FeNiSb6 (space group Pn-3), neutral Ni vacancy defect (VNi)
functional: r2SCAN
M_tot(with vacancy) − M_tot(pristine): 0.00 μ_B

HoSnGe (space group Cmcm), (041) surface
functional: r2SCAN
E_vac − EF: 4.36 eV

TaNbC (space group Pnma)
functional: r2SCAN
formation energy: -0.66 eV per atom

TlHoW2O8 (space group C2/c)
functional: r2SCAN
formation energy: -2.60 eV per atom

LiY2AgTe4 (space group P-4)
functional: r²SCAN+rVV10
modulus of rigidity: 22 GPa
Young's modulus E: 57 GPa

ScZrInB3 (space group P-3m1)
functional: r2SCAN
formation energy: -0.81 eV per atom

Na3LiWO5 (space group P-1)
functional: r2SCAN
mass per unit volume: 4.98 g/cm3
decomposition energy (negative if stable): -2 meV atom⁻¹
cohesive energy: 4.93 eV per atom

Zr4In2N (space group I41/amd)
functional: r2SCAN
atomic volume: 19.6 Å^3/atom

NaNbO2 (space group P63/mmc)
functional: r2SCAN
calculated minimum direct energy gap: 1.84 eV

Cs3Zn2InBi3 (space group Pmmn)
functional: r²SCAN+rVV10
magnetic moment per atom: 0.00 μB per atom

YFe2O5 (space group Pbam), element: O
functional: r²SCAN+U
O vacancy formation energy E_vac at the surface: 0.80 eV

Zn24Be3S26 (space group Cm), (010) surface
functional: r2SCAN
surface formation energy: 0.52 J/m2

LaRuPtSi2 (space group P4/nmm)
functional: r2SCAN
modulus of rigidity: 68 GPa
Young's modulus E: 177 GPa

Zr2N2Te (space group I4/mmm)
functional: HSE06
calculated electronic band gap: 0.35 eV

ScZr6TaC8 (space group Fm-3m)
functional: r2SCAN
modulus of rigidity: 175 GPa
Young's modulus E: 421 GPa

MoTeSe (space group P-6m2)
functional: HSE06
calculated electronic band gap: 0.84 eV